Simulation summary

Compound & Symmetry & Case & Theory & Remark & Result \\
\hline
orthorhombic VNbP & Pnma, No. 62 & r2SCAN-relaxed structure, b < a < c & LAK & - & Sharvin conductance per unit area through the (111) plane 0.638 ×10¹⁵ S/m² \\
TiN(001)/m-HfO₂(010)/TiN(001) stack with 3.7 extra O atoms per nm² & - & C on O's site (2.2 Å into the monoclinic HfO2(010) from the electrode's outer plane; nearest its centre are C at 0.0 Å, Ti at 1.9 Å and Hf at 2.2 Å) in a stack & PBEsol on r2SCAN geometries & atoms' shifts narrowly missed their lab check; one small model of the interface & initial-state O 1s binding energy shift due to the defect, for a single atom 2.8 Å from the defect centre 0.04 eV; initial-state O 1s binding energy shift due to the defect, for a single atom 2.9 Å from the defect centre -0.14 eV; change in N 1s binding energy on introducing the defect (initial-state model, single atom, lower in value of 2 kinds of site 3.0 Å from the defect centre) -0.06 eV; initial-state N 1s BE shift due to the defect for the atom with the higher of 2 distinct values 3.0 Å from its center 0.02 eV; initial-state O 1s binding energy shift due to the defect, for a single atom 3.0 Å from the defect centre -0.06 eV; defect-induced ΔEB(N 1s) (initial state, averaged over 2 atoms 3.1 Å from the defect center) -0.09 eV \\
the gas-phase dissociation GeF(NH2)⁺ → GeF⁺ + NH2 & - & - & ωB97M-V//ωB97X-D3(BJ) & not checked against measurements & dissociation energy (T = 0 K) 1.67 eV \\
amorphous Si3N4 with 4.3 NH2 and 4.3 NH per nm² & - & reaction [CH3O3S]* + Hf(NMe2)4 → NMe2* + [CH3O3S]Hf(NMe2)3 (Hf(NMe2)4 = tetrakis(dimethylamido)hafnium) at a full inhibitor layer of methanesulfonic acid (bound by MeSO3H + NH2* → CH3SO3* + NH3; 3.4 per nm²), 1.16 nm² cell, gas at 10 Pa & transition-state theory on ωB97M-V//r2SCAN+rVV10 & not checked against measurements; a higher saddle may lie on the way; an unconfirmed saddle; its edge-sharing tetrahedra may be unusually reactive; one patch of a glass that a learned potential made; the slab has a lower form; with estimated vibrations & log10 of the rate constant from the adsorbed state in s⁻¹ at 250 °C -22.7 \\
S in place of one Pt atom 2.3 Å below the Pt(111) surface & - & S relaxes off the site & RPBE on rescaled rev-vdW-DF2 geometries & the same calculation in rev-vdW-DF2 missed its lab check on pure metals & ΔE for host + H₂S(g) → host with S replacing one Pt + H₂(g) + Pt(s) 0.94 eV; impurity segregation energy, E(this site) − E(same site type 4.6 Å deep) -0.34 eV \\
wurtzite gallium mononitride & P6₃mc, No. 186 & substitutional Pb on the Ga site (Pb_Ga), direction-averaged, q = +1, n_def = 1e20 cm⁻³, carrier-phonon scattering not included & r2SCAN + T-matrix and Boltzmann transport & this method missed its lab check on dopants that give free carriers; the defect's scattering is probably a little low & phonon thermal conductivity at 300 K with mean free paths limited to 20 nm by boundary scattering 16.7 W/m·K; phonon thermal conductivity at 300 K with mean free paths limited to 100 nm by boundary scattering 35.8 W/m·K; phonon thermal conductivity at 300 K with mean free paths limited to 1000 nm by boundary scattering 60.6 W/m·K \\
sinoite (disilicon dinitride oxide) & - & vacancy–O defect pair (V_Si–O_N), charge -2, spin 1/2, about C1 symmetry, nucleus: N with 2 Si at 1.66 Å, with the most spin & PBEsol on HSE06 geometries & - & isotropic part of the nitrogen-14 hyperfine tensor 27.2 MHz; nitrogen-14 anisotropic hyperfine parameter (A∥ − a)/2 26.0 MHz; quadrupolar coupling constant CQ for nitrogen-14 3.32 MHz; site spin magnetisation (Voronoi-cell integration) 0.541 electrons \\
amorphous InGaZnO4 of low density (5.24 g/cm³) & - & O atom (bonded to 1 In, 1 Ga and 1 Zn; 2.71 Å from the defect) at an O vacancy holding one H (charge +1; as H on metal; the missing O was bonded to 2 In, 1 Ga and 1 Zn; nearest metals Ga at 1.8 Å, Zn at 2.0 Å, In at 2.5 Å, In at 3.1 Å and In at 3.7 Å) & DFT (r2SCAN) & not checked against measurements; a learned potential made the glass; without the cell's charged background, about 0.2 eV higher per unit of positive charge; with the core hole its sign may differ & O 1s binding energy shift in the initial-state approximation, relative to the O mean in the pristine film -0.21 eV; defect-induced initial-state shift in the O 1s binding energy of the same atom -0.34 eV \\